Formula; System; Method; Remark; d_min(Ti–N) [Å]; Maximum bond distance r_max(Ti–N) [Å]
TiN(111), with a full layer of NH in the places of the next N; "surface Ti atom (bonded to 6 N; 1.1 Å below the surface's top heavy atom; one of 12 alike)"; r2SCAN+rVV10; an idealized termination; 2.03; 2.12